Computed values

r²SCAN, with faces that a learned potential relaxed and DFT didn't run on RbC4O3N2H4Cl [No. 14] finished: 5 nm particle formation energy from slabs optimized with a machine learning potential rather than DFT = -0.775 eV atom⁻¹
r²SCAN, with faces that a learned potential relaxed and DFT didn't run on copper mercury oxide (Cu2HgO4) [No. 88] finished: 5 nm particle formation energy from slabs optimized with a machine learning potential rather than DFT = -0.452 eV atom⁻¹
r²SCAN+rVV10, with faces that a learned potential relaxed and DFT didn't run on CaGe2O5 [P-1] finished: 5 nm particle formation energy from slabs optimized with a machine learning potential rather than DFT = -2.233 eV atom⁻¹
r²SCAN+rVV10, with faces that a learned potential relaxed and DFT didn't run on Y-Mg-Pt compound YMg2Pt [No. 63] finished: 5 nm particle formation energy from slabs optimized with a machine learning potential rather than DFT = -0.537 eV atom⁻¹
r²SCAN+rVV10, with faces that a learned potential relaxed and DFT didn't run on cesium indium antimonide (Cs2In7Sb) [No. 99] finished: 5 nm particle formation energy from slabs optimized with a machine learning potential rather than DFT = -0.149 eV atom⁻¹
r²SCAN, with faces that a learned potential relaxed and DFT didn't run on vanadium boride (V2B3) [No. 63] finished: 5 nm particle formation energy from slabs optimized with a machine learning potential rather than DFT = -0.622 eV atom⁻¹
r²SCAN, with faces that a learned potential relaxed and DFT didn't run on Ti-Mo-In compound Ti2MoIn [No. 225] finished: 5 nm particle formation energy from slabs optimized with a machine learning potential rather than DFT = 0.100 eV atom⁻¹
r²SCAN, with faces that a learned potential relaxed and DFT didn't run on Sc3TeSe [P21/m] finished: 5 nm particle formation energy from slabs optimized with a machine learning potential rather than DFT = -1.027 eV atom⁻¹
r²SCAN+rVV10, with faces that a learned potential relaxed and DFT didn't run on Cd2Sn2As3N [C2], face: (1 1 0) finished: 5 nm particle formation energy from slabs optimized with a machine learning potential rather than DFT = 0.098 eV atom⁻¹
r²SCAN+U, with faces that a learned potential relaxed and DFT didn't run on copper cadmium oxide (Cu2CdO4) [No. 88] finished: 5 nm particle formation energy from slabs optimized with a machine learning potential rather than DFT = -0.722 eV atom⁻¹
r²SCAN, with faces that a learned potential relaxed and DFT didn't run on lanthanum bismuth oxide (La3BiO6) [No. 199] finished: 5 nm particle formation energy from slabs optimized with a machine learning potential rather than DFT = -2.930 eV atom⁻¹
r²SCAN, with faces that a learned potential relaxed and DFT didn't run on yttrium rhenium oxide (Y5Re2O12) [No. 12] finished: 5 nm particle formation energy from slabs optimized with a machine learning potential rather than DFT = -3.031 eV atom⁻¹
r²SCAN, with faces that a learned potential relaxed and DFT didn't run on ScB12 [Fm-3m], face: (1 0 0) finished: 5 nm particle formation energy from slabs optimized with a machine learning potential rather than DFT = -0.042 eV atom⁻¹
r²SCAN+U, with faces that a learned potential relaxed and DFT didn't run on vanadium molybdenum oxide (VMo2O6) [No. 136] finished: 5 nm particle formation energy from slabs optimized with a machine learning potential rather than DFT = -2.058 eV atom⁻¹
r²SCAN+rVV10, with faces that a learned potential relaxed and DFT didn't run on calcium bismuth selenide (Ca2Bi2Se5) [No. 62] finished: 5 nm particle formation energy from slabs optimized with a machine learning potential rather than DFT = -1.110 eV atom⁻¹
r²SCAN, with faces that a learned potential relaxed and DFT didn't run on strontium cerium niobium nitride (Sr2CeNb2N6) [No. 139] finished: 5 nm particle formation energy from slabs optimized with a machine learning potential rather than DFT = -1.298 eV atom⁻¹
r²SCAN+rVV10, with faces that a learned potential relaxed and DFT didn't run on orthorhombic VYO3 finished: 5 nm particle formation energy from slabs optimized with a machine learning potential rather than DFT = -3.208 eV atom⁻¹
r²SCAN, with faces that a learned potential relaxed and DFT didn't run on MgSnAs2O8 [No. 12] finished: 5 nm particle formation energy from slabs optimized with a machine learning potential rather than DFT = -1.663 eV atom⁻¹
r²SCAN, with faces that a learned potential relaxed and DFT didn't run on Nb5Ni4P4 [I4/m], face: (0 0 1) finished: 5 nm particle formation energy from slabs optimized with a machine learning potential rather than DFT = -0.665 eV atom⁻¹
r²SCAN, with faces that a learned potential relaxed and DFT didn't run on Sr3MnTi2O9 [P4/mmm] finished: 5 nm particle formation energy from slabs optimized with a machine learning potential rather than DFT = -3.048 eV atom⁻¹
r²SCAN, with faces that a learned potential relaxed and DFT didn't run on rubidium oxide (Rb2O2) [No. 71] finished: 5 nm particle formation energy from slabs optimized with a machine learning potential rather than DFT = -1.073 eV atom⁻¹
r²SCAN+rVV10, with faces that a learned potential relaxed and DFT didn't run on CuAg2SbSe4 [No. 121] finished: 5 nm particle formation energy from slabs optimized with a machine learning potential rather than DFT = -0.057 eV atom⁻¹
r²SCAN, with faces that a learned potential relaxed and DFT didn't run on dysprosium aluminum oxide (DyAlO3) [No. 62] finished: 5 nm particle formation energy from slabs optimized with a machine learning potential rather than DFT = -3.529 eV atom⁻¹
r²SCAN, with faces that a learned potential relaxed and DFT didn't run on Li5Tl2 [R-3m] finished: 5 nm particle formation energy from slabs optimized with a machine learning potential rather than DFT = -0.164 eV atom⁻¹
r²SCAN+rVV10, with faces that a learned potential relaxed and DFT didn't run on Ti-Au-Zn compound Ti6AuZn [No. 200] finished: 5 nm particle formation energy from slabs optimized with a machine learning potential rather than DFT = 0.032 eV atom⁻¹
r²SCAN+rVV10, with faces that a learned potential relaxed and DFT didn't run on magnesium zirconium oxide (MgZrO3) [No. 161], face: (0 1 2) finished: 5 nm particle formation energy from slabs optimized with a machine learning potential rather than DFT = -3.263 eV atom⁻¹
r²SCAN+rVV10, with faces that a learned potential relaxed and DFT didn't run on copper aluminum tin sulfide (CuAlSnS4) [No. 74] finished: 5 nm particle formation energy from slabs optimized with a machine learning potential rather than DFT = -0.688 eV atom⁻¹
r²SCAN+rVV10, with faces that a learned potential relaxed and DFT didn't run on BaGa2As2 [P21/c] finished: 5 nm particle formation energy from slabs optimized with a machine learning potential rather than DFT = -0.679 eV atom⁻¹
r²SCAN, with faces that a learned potential relaxed and DFT didn't run on Co21Ge2B6 [No. 225] finished: 5 nm particle formation energy from slabs optimized with a machine learning potential rather than DFT = 0.100 eV atom⁻¹
r²SCAN+U+rVV10, with faces that a learned potential relaxed and DFT didn't run on copper iron oxide (CuFeO3) [No. 2] finished: 5 nm particle formation energy from slabs optimized with a machine learning potential rather than DFT = -1.016 eV atom⁻¹
r²SCAN, with faces that a learned potential relaxed and DFT didn't run on Sc4ZnS2 [Cmcm] finished: 5 nm particle formation energy from slabs optimized with a machine learning potential rather than DFT = -1.136 eV atom⁻¹
r²SCAN+U, with faces that a learned potential relaxed and DFT didn't run on MnSiO3 [No. 15] finished: 5 nm particle formation energy from slabs optimized with a machine learning potential rather than DFT = -2.601 eV atom⁻¹